DFT results

* ordered Mg₀.₅Zn₀.₅O (R3̄m, #166), +5.4% shear deformation between [0001] and [112̄0]: rigid-ion Morse (force field) energy relative to the unstrained structure 8.755 meV/atom, shear stress 5.613 GPa
* Sc₂SbAsO₆ (R3m, #160), -1.6% (101̄0) biaxial strain: r²SCAN energy relative to the unstrained structure 3.112 meV/atom, ⟨σ∥⟩ (tension positive) -2.132 GPa
* Pb2CdSnTe4 (R3m), +1% uniaxial strain along [0001]: GGA-PBEsol energy relative to the unstrained structure 0.377 meV/atom, tension-positive uniaxial stress 0.392 GPa
* MgCdSn₂P₂As₂ (P1, #1), +3% [100] uniaxial strain: PET-OMat-S (machine-learned potential) energy relative to the unstrained structure 3.567 meV/atom, tension-positive uniaxial stress 1.419 GPa
* Ba₂AgAuSb₂ (barium silver gold antimonide) (Pc, #7), [100] axis strained by +1%, remaining dimensions unchanged: SevenNet-0 (machine-learned potential) energy relative to the unstrained structure 0.519 meV/atom, tension-positive uniaxial stress 0.502 GPa
* Cs₂RbRhF₆ (cesium rubidium rhodium fluoride) (R3̄, #148), +2.25% shear deformation between [112̄0] and [0001]: GGA-PBEsol energy relative to the unstrained structure 0.643 meV/atom, shear stress 0.487 GPa
* BaHfP2O8 (P-3m1), +1.5% biaxial strain in the (0001) plane: GGA-PBEsol energy relative to the unstrained structure 4.606 meV/atom, ⟨σ∥⟩ (tension positive) 3.263 GPa
* Cu₃AsTe₂Se₂ (C2, #5), +1% [001] uniaxial strain: SevenNet-l3i5 (machine-learned potential) energy relative to the unstrained structure 0.189 meV/atom, tension-positive uniaxial stress 0.258 GPa
* Mg-Pt-Au compound Mg₃Pt₂Au (P4/mmm, #123), +1.5% (110) biaxial strain: PET-OMAD-S (machine-learned potential) energy relative to the unstrained structure 3.590 meV/atom, ⟨σ∥⟩ (tension positive) 2.337 GPa
* Pb₃Zn₂Se₅ (lead zinc selenide) (R3m, #160), +2% equibiaxial strain in (0001), other strain components zero: r²SCAN+rVV10 energy relative to the unstrained structure 7.392 meV/atom, ⟨σ∥⟩ (tension positive) 2.093 GPa
* delafossite AgInO₂, +1% [112̄0] uniaxial strain: r²SCAN energy relative to the unstrained structure 0.653 meV/atom, tension-positive uniaxial stress 1.377 GPa
* WRuCoNi (Pmmm), +1% biaxial strain in the (001) plane: PET-OMat-S (machine-learned potential) energy relative to the unstrained structure 3.326 meV/atom, ⟨σ∥⟩ (tension positive) 4.144 GPa
* ordered Ge₀.₆₂₅Si₀.₃₇₅ (Cm, #8), +1% (010) biaxial strain: Tersoff (force field) energy relative to the unstrained structure 2.494 meV/atom, ⟨σ∥⟩ (tension positive) 1.815 GPa
* rutile-type RuO₂, +3% equibiaxial strain in (110), other strain components zero: MACE-MPA-0 (machine-learned potential) energy relative to the unstrained structure 34.57 meV/atom, ⟨σ∥⟩ (tension positive) 16.36 GPa
* lithium niobate-type ZnGeO₃, +3.6% shear deformation between [11̄00] and [112̄0]: r²SCAN energy relative to the unstrained structure 4.729 meV/atom, shear stress 4.431 GPa
* ordered Mg₀.₇₅Zn₀.₂₅Se (Amm2, #38), +2% equibiaxial strain in (010), other strain components zero: r²SCAN energy relative to the unstrained structure 7.414 meV/atom, ⟨σ∥⟩ (tension positive) 2.147 GPa
* NbFe2In (Fm-3m), +2% biaxial strain in the (110) plane: MACE-MPA-0 (machine-learned potential) energy relative to the unstrained structure 10.37 meV/atom, ⟨σ∥⟩ (tension positive) 5.292 GPa
* In₂Al₂SbAs₃ (P4̄m2, #115), +1.5% [001] uniaxial strain: LDA energy relative to the unstrained structure 1.029 meV/atom, tension-positive uniaxial stress 0.846 GPa
* ordered Bi₂Te₁.₅S₁.₅ (Pmn2₁, #31), +2.25% shear deformation between [010] and [100]: PET-OMAD-S+D3(BJ) (machine-learned potential) (remark: doubtful: it relaxed to a cell whose proportions differ from the given one's by over 8%) energy relative to the unstrained structure 0.617 meV/atom, shear stress 0.329 GPa
* CsCl-type RhIn (Pm-3m), -3% biaxial strain in the (001) plane: LDA (remark: doubtful) energy relative to the unstrained structure -4.581 meV/atom
* CdAl₄P₄Te (R3m, #160), +1% [112̄0] uniaxial strain: SevenNet-0 (machine-learned potential) energy relative to the unstrained structure 0.541 meV/atom, tension-positive uniaxial stress 0.762 GPa
* Ga₃AlP₂Sb₂ (Cmm2, #35), +3% [001] uniaxial strain: r²SCAN+rVV10 energy relative to the unstrained structure 5.534 meV/atom, tension-positive uniaxial stress 2.491 GPa
* n = 3 Ruddlesden–Popper Sr₄Ti₃O₁₀, -1% (001) biaxial strain: TM energy relative to the unstrained structure 3.100 meV/atom, ⟨σ∥⟩ (tension positive) -3.664 GPa
* In₄N₃As (P3m1, #156), -3.6% [0001] uniaxial strain: PET-OMat-S (machine-learned potential) energy relative to the unstrained structure 9.046 meV/atom, tension-positive uniaxial stress -4.181 GPa